DFT results

| formula | space group | case | functional | remark | result |
|---|---|---|---|---|---|
| BeCu2SiTe4 | I-4 | H_{i} center | r²SCAN, against HSE06's band edges | - | donor ionization energy 0.95 eV; acceptor charge transition level referenced to the VBM 0.39 eV; ionisation energy of the defect's deepest level with respect to the closer band edge 0.39 eV; E_f(H_i⁺, E_F = E_VBM) 1.55 eV |
| dizinc titanate (Zn2TiO4) | P4122 | H_{i} center | r²SCAN, against HSE06's band edges | - | donor ionization energy 0.60 eV; ionisation energy of the defect's deepest level with respect to the closer band edge 0.60 eV; formation energy of interstitial H⁺ with the Fermi level at the valence band maximum (H2 gas reference) -1.62 eV |
| Li2CdSiS4 | Pmn21 | P on S's site | r²SCAN+rVV10, against HSE06's band edges | - | donor ionization energy 2.57 eV; acceptor charge transition level referenced to the VBM 2.03 eV; ionisation energy of the defect's deepest level with respect to the closer band edge 1.89 eV; acceptor-related emission peak energy 1.45 eV; classical capture barrier 0.90 eV |
| BeGa2O4 | R-3 | H_{i} center | r²SCAN, against HSE06's band edges | - | donor ionization energy 0.72 eV; acceptor charge transition level referenced to the VBM 4.28 eV; ionisation energy of the defect's deepest level with respect to the closer band edge 0.72 eV; formation energy of interstitial H⁺ with the Fermi level at the valence band maximum (H2 gas reference) -2.14 eV |
| CuHfHgLiO4 | P2/m | Ni_{Cu} center | r²SCAN, against HSE06's band edges | - | donor ionization energy 2.21 eV; acceptor charge transition level referenced to the VBM 2.32 eV; ionisation energy of the defect's deepest level with respect to the closer band edge 0.99 eV; acceptor-related emission peak energy 1.66 eV; classical capture barrier 1.25 eV |
| As4SbSiTe3 | P-3 | H_{i} center | r²SCAN+rVV10, against HSE06's band edges | - | donor ionization energy 1.02 eV; acceptor charge transition level referenced to the VBM 0.03 eV; ionisation energy of the defect's deepest level with respect to the closer band edge 0.03 eV; formation energy of interstitial H⁺ with the Fermi level at the valence band maximum (H2 gas reference) 1.50 eV |
| O8Te2Zr | P2 | K_{i} center | r²SCAN, against HSE06's band edges | - | donor ionization energy 1.10 eV; ionisation energy of the defect's deepest level with respect to the closer band edge 1.10 eV |
| AsLi6Sb | I41/amd | H_{i} center | r²SCAN, against HSE06's band edges | - | donor ionization energy 0.87 eV; acceptor charge transition level referenced to the VBM 0.51 eV; ionisation energy of the defect's deepest level with respect to the closer band edge 0.51 eV; formation energy of interstitial H⁺ with the Fermi level at the valence band maximum (H2 gas reference) 1.07 eV |
| ClGaS3Sb2Se | P21/m | Vac_{Cl} center | r²SCAN+rVV10, against HSE06's band edges | - | donor ionization energy 0.48 eV; acceptor charge transition level referenced to the VBM 1.59 eV; ionisation energy of the defect's deepest level with respect to the closer band edge 0.48 eV |
| CsCdScSe3 | Cmcm | As on Se's site | r²SCAN, against HSE06's band edges | - | donor ionization energy 1.79 eV; acceptor charge transition level referenced to the VBM 1.01 eV; ionisation energy of the defect's deepest level with respect to the closer band edge 1.01 eV; defect emission peak energy 0.88 eV; classical capture barrier 0.25 eV |
| CuGaS4SrZn | Cc | P_{S} center | r²SCAN, against HSE06's band edges | - | donor ionization energy 3.02 eV; acceptor charge transition level referenced to the VBM 1.14 eV; ionisation energy of the defect's deepest level with respect to the closer band edge 1.14 eV; acceptor-related emission peak energy 1.69 eV; classical capture barrier 2.17 eV |
| La5Nd3O12 | P3m1 | N_{O} center | r²SCAN, against HSE06's band edges | 4f levels left out | donor ionization energy 3.49 eV; acceptor charge transition level referenced to the VBM 2.28 eV; depth of the deepest N level 2.28 eV |
| BeHgTe2 | P-42c | H_{i} center | r²SCAN+rVV10, against HSE06's band edges | - | donor ionization energy 0.88 eV; acceptor charge transition level referenced to the VBM 0.69 eV; ionisation energy of the defect's deepest level with respect to the closer band edge 0.69 eV; E_f(H_i⁺, E_F = E_VBM) 1.28 eV |
| La2MgS4 | Fd-3m | Ca_{La} center | r²SCAN, against HSE06's band edges | - | donor ionization energy 1.73 eV; acceptor charge transition level referenced to the VBM 0.78 eV; ionisation energy of the defect's deepest level with respect to the closer band edge 0.78 eV; acceptor-related emission peak energy 1.15 eV; classical capture barrier 0.44 eV |
| calcium ferrite-type CaAl2O4 | Pnma | N on O's site | r²SCAN, against HSE06's band edges | - | donor ionization energy 5.82 eV; acceptor charge transition level referenced to the VBM 2.41 eV; depth of the deepest N level 2.41 eV |
| InMo3Re3Se2Te6 | R3 | H_{i} center | r²SCAN+rVV10, against HSE06's band edges | - | donor ionization energy 0.38 eV; acceptor charge transition level referenced to the VBM 0.76 eV; ionisation energy of the defect's deepest level with respect to the closer band edge 0.38 eV; E_f(H_i⁺, E_F = E_VBM) 1.06 eV |
| HfO8Zr3 | P-42m | Li_{i} center | r²SCAN, against HSE06's band edges | - | donor ionization energy 0.51 eV; acceptor charge transition level referenced to the VBM 5.31 eV; ionisation energy of the defect's deepest level with respect to the closer band edge 0.51 eV |
| Al2I13Nb3Se | P1 | H_{i} center | r²SCAN+rVV10, against HSE06's band edges | - | donor ionization energy 0.77 eV; acceptor charge transition level referenced to the VBM 0.71 eV; ionisation energy of the defect's deepest level with respect to the closer band edge 0.59 eV; E_f(H_i⁺, E_F = E_VBM) 0.53 eV |
| orthorhombic beryllium silicon nitride | - | Be_{i} center | r²SCAN, against HSE06's band edges | - | donor ionization energy 1.88 eV; ionisation energy of the defect's deepest level with respect to the closer band edge 2.46 eV |
| AlIn3S6 | I41/amd | Zn_{In} center | r²SCAN, against HSE06's band edges | - | donor ionization energy 1.42 eV |
| layered lithium niobite | - | H_{i} center | r²SCAN, against HSE06's band edges | - | donor ionization energy 0.86 eV; acceptor charge transition level referenced to the VBM 1.94 eV; ionisation energy of the defect's deepest level with respect to the closer band edge 0.86 eV |
| Be2CuHgInTe5 | P21 | H_{i} center | r²SCAN, against HSE06's band edges | - | donor ionization energy 0.87 eV; ionisation energy of the defect's deepest level with respect to the closer band edge 0.72 eV; acceptor charge transition level referenced to the VBM 0.72 eV; E_f(H_i⁺, E_F = E_VBM) 1.11 eV |
| BAs | P63mc | interstitial H | r²SCAN, against HSE06's band edges | - | donor ionization energy 1.26 eV; ionisation energy of the defect's deepest level with respect to the closer band edge 0.89 eV; acceptor charge transition level referenced to the VBM 1.01 eV; E_f(H_i⁺, E_F = E_VBM) 2.42 eV |
| BeGeN2 | Pna21 | O_{N} center | r²SCAN, against HSE06's band edges | - | donor ionization energy 1.45 eV; acceptor charge transition level referenced to the VBM 3.57 eV; ionisation energy of the defect's deepest level with respect to the closer band edge 1.45 eV |
| Cu3I4Li | Pnma | H_{i} center | r²SCAN, against HSE06's band edges | - | donor ionization energy 2.85 eV; acceptor charge transition level referenced to the VBM 1.16 eV; ionisation energy of the defect's deepest level with respect to the closer band edge 1.16 eV; E_f(H_i⁺, E_F = E_VBM) 1.38 eV |
| CuAlTeS | Pmc21 | interstitial H | r²SCAN, against HSE06's band edges | - | donor ionization energy 1.03 eV; acceptor charge transition level referenced to the VBM 0.33 eV; ionisation energy of the defect's deepest level with respect to the closer band edge 0.33 eV; E_f(H_i⁺, E_F = E_VBM) 1.64 eV |
| Be2GaN4P | Pmn21 | Na_{i} center | r²SCAN, against HSE06's band edges | - | donor ionization energy 1.18 eV; ionisation energy of the defect's deepest level with respect to the closer band edge 1.18 eV; acceptor charge transition level referenced to the VBM 5.04 eV |
| As3InO6 | P-1 | Ge_{As} center | r²SCAN+rVV10, against HSE06's band edges | relaxed again to an a axis 8% shorter than its try's | donor ionization energy 2.44 eV; acceptor charge transition level referenced to the VBM 2.05 eV; ionisation energy of the defect's deepest level with respect to the closer band edge 2.05 eV |
| Cu3PS4 | Pmn21 | interstitial H | r²SCAN, against HSE06's band edges | - | donor ionization energy 1.14 eV; acceptor charge transition level referenced to the VBM 1.10 eV; ionisation energy of the defect's deepest level with respect to the closer band edge 1.10 eV; E_f(H_i⁺, E_F = E_VBM) 0.95 eV |
| AlAs4SiTe3 | P-3 | H_{i} center | r²SCAN+rVV10, against HSE06's band edges | - | donor ionization energy 0.90 eV; acceptor charge transition level referenced to the VBM 0.56 eV; ionisation energy of the defect's deepest level with respect to the closer band edge 0.56 eV; E_f(H_i⁺, E_F = E_VBM) 0.85 eV |
| germanium-III | - | In_{Ge} center | r²SCAN, against HSE06's band edges | - | donor ionization energy 0.83 eV; ionisation energy of the defect's deepest level with respect to the closer band edge 0.13 eV; ionisation energy of the In acceptor (E_A − E_VBM) 0.13 eV |
| tetragonal scheelite BiVO4 | I41/a | Si on V's site | r²SCAN, against HSE06's band edges | - | donor ionization energy 3.01 eV; dopant acceptor ionisation energy from the valence-band edge 0.35 eV; ionisation energy of the defect's deepest level with respect to the closer band edge 0.35 eV |